Calculated properties

According to DFT (PBE), orthorhombic Ga4PN2As [No. 25] has a ΔE_mix vs. Pmm2 Ga4P3As and Pmm2 Ga4N3As of 128.3 meV/atom.